Simulation summary

We ran PBEsol+D3 on CaSrS2 [R-3m, no. 166] (remark: without LO-TO splitting) and found that its maximum zone-center phonon frequency (no LO-TO splitting) is 260 cm⁻¹. We ran HSE06 on Al3GaBAs5 [R3m, no. 160] (remark: without LO-TO splitting) and found that its maximum zone-center phonon frequency (no LO-TO splitting) is 647 cm⁻¹. When Ni7Fe [Fm-3m, no. 225] is calculated with r2SCAN (remark: without LO-TO splitting), the maximum zone-center phonon frequency (no LO-TO splitting) is 308 cm⁻¹. We ran r²SCAN+rVV10 on SnO [P63mc, no. 186] (remark: without LO-TO splitting) and found that its maximum zone-center phonon frequency (no LO-TO splitting) is 460 cm⁻¹. We ran PBEsol on LaTi2TaO8 [I-4m2] (remark: without LO-TO splitting) and found that its maximum zone-center phonon frequency (no LO-TO splitting) is 858 cm⁻¹. When CuLu3O6 [P-1, no. 2] (+2% [100] uniaxial strain) is calculated with PBEsol (remark: without LO-TO splitting), the maximum zone-center phonon frequency (no LO-TO splitting) is 630 cm⁻¹. When Ga2TeS [P-3m1, no. 164] (sheared by +4.5% between the [1-100] and [0001] axes) is calculated with r²SCAN+D3(BJ) (remark: without LO-TO splitting), the maximum zone-center phonon frequency (no LO-TO splitting) is 313 cm⁻¹. When Ag3ScLuLa [I4/mmm, no. 139] is calculated with MACE-MPA-0 (machine-learned potential) (remark: without LO-TO splitting), the maximum zone-center phonon frequency (no LO-TO splitting) is 162 cm⁻¹. When SnPb2CaTe4 [P4/mmm, no. 123] is calculated with PBEsol (remark: without LO-TO splitting), the maximum zone-center phonon frequency (no LO-TO splitting) is 152 cm⁻¹. When AgIn3Sb2Te2 [P-4m2] (+1% biaxial strain in the (001) plane) is calculated with r2SCAN (remark: without LO-TO splitting), the maximum zone-center phonon frequency (no LO-TO splitting) is 177 cm⁻¹. When SnCd2O4 [Pbam, no. 55] (+2.4% biaxial (100) strain at constant perpendicular cell length) is calculated with r2SCAN (remark: without LO-TO splitting), the maximum zone-center phonon frequency (no LO-TO splitting) is 586 cm⁻¹. We ran PBEsol on CoRh2Ru2 [Immm, no. 71] (remark: without LO-TO splitting) and found that its maximum zone-center phonon frequency (no LO-TO splitting) is 242 cm⁻¹. When PbGe [C2/m, no. 12] (pressurized to 2 GPa) is calculated with r2SCAN (remark: without LO-TO splitting), the maximum zone-center phonon frequency (no LO-TO splitting) is 263 cm⁻¹. When Sc2InAl2N5 [R3m] is calculated with PBEsol (remark: without LO-TO splitting), the maximum zone-center phonon frequency (no LO-TO splitting) is 705 cm⁻¹. We ran r2SCAN on InNiAu [F-43m, no. 216] (remark: without LO-TO splitting) and found that its maximum zone-center phonon frequency (no LO-TO splitting) is 169 cm⁻¹. When CaNa2GeCl6 [R3, no. 146] is calculated with r2SCAN (remark: without LO-TO splitting), the maximum zone-center phonon frequency (no LO-TO splitting) is 241 cm⁻¹.